{"compound": "IrPt3", "space_group": "Pm-3m", "method": "r2SCAN", "density of states within about 0.4 eV of the Fermi level [states/eV per atom]": 1.350}
{"compound": "Sr3Ga2GeSi", "space_group": "C2", "method": "r2SCAN+D3(BJ)", "density of states within about 0.4 eV of the Fermi level [states/eV per atom]": 0.269}
{"compound": "Ti2Rh9Cu", "space_group": "P4/mmm", "method": "r2SCAN", "density of states within about 0.4 eV of the Fermi level [states/eV per atom]": 0.873}
{"compound": "Y3ScPt12", "space_group": "P4/mmm", "system": "zirconium dopant on an yttrium site (Zr_Y) (site 2 of 2), 1 in every 6 substituted", "method": "PBEsol", "density of states within about 0.4 eV of the Fermi level [states/eV per atom]": 0.578}
{"compound": "Mg2NbRh4In", "space_group": "P4/mmm", "system": "aluminum dopant on an indium site (Al_In), 1 in every 4 substituted", "method": "PBEsol", "density of states within about 0.4 eV of the Fermi level [states/eV per atom]": 0.334}
{"compound": "Ni15SiAl16", "space_group": "Fm-3m", "method": "r2SCAN", "density of states within about 0.4 eV of the Fermi level [states/eV per atom]": 0.358}
{"compound": "Hf3Mo2Pd", "space_group": "Cmmm", "system": "neutral Hf vacancy (14-fold site), 24-atom cell", "method": "PBEsol", "density of states within about 0.4 eV of the Fermi level [states/eV per atom]": 0.968}
{"compound": "Fe5MnCoNi5", "space_group": "Cm", "method": "r2SCAN", "density of states within about 0.4 eV of the Fermi level [states/eV per atom]": 0.663, "spin polarisation near the Fermi level [%]": -59.10, "largest spin moment on one atom [μB]": 3.574}
{"compound": "InBPAs", "space_group": "Pmm2", "system": "neutral indium-on-phosphorus antisite defect (In_P), 32-atom simulation cell", "method": "PBEsol", "density of states within about 0.4 eV of the Fermi level [states/eV per atom]": 0.208}
{"compound": "Zr2InN", "space_group": "P63/mmc", "system": "P substituting for N, 12.5% P", "method": "rMS-RPBEl", "density of states within about 0.4 eV of the Fermi level [states/eV per atom]": 0.405}
{"compound": "CuSn2", "space_group": "Fm-3m", "method": "r2SCAN", "remark": "doubtful", "density of states within about 0.4 eV of the Fermi level [states/eV per atom]": 0.489}
{"compound": "Co3Si", "space_group": "P6_3/mmc", "system": "copper dopant on a cobalt site (Cu_Co), 1 in every 18 substituted", "method": "r2SCAN", "density of states within about 0.4 eV of the Fermi level [states/eV per atom]": 1.077}
{"compound": "Pd17PtTe12", "space_group": "Amm2", "method": "HSE06", "density of states within about 0.4 eV of the Fermi level [states/eV per atom]": 0.434}
{"compound": "SrRuO3", "space_group": "I4/mcm", "system": "Cd substituting for Ru, 1 in 8", "method": "r2SCAN", "density of states within about 0.4 eV of the Fermi level [states/eV per atom]": 0.226, "spin polarisation near the Fermi level [%]": -78.84, "net spin moment of the cell [μB]": 16, "largest spin moment on one atom [μB]": 1.440}
{"compound": "Ge3Sb2SeTe5", "space_group": "Cm", "method": "r2SCAN+rVV10", "remark": "doubtful", "density of states within about 0.4 eV of the Fermi level [states/eV per atom]": 0.231}
{"compound": "Fe6PdNi5", "space_group": "Cmmm", "system": "neutral oxygen interstitial defect (O_i), 36-atom simulation cell", "method": "r2SCAN", "density of states within about 0.4 eV of the Fermi level [states/eV per atom]": 0.604, "spin polarisation near the Fermi level [%]": -53.69, "largest spin moment on one atom [μB]": 3.013}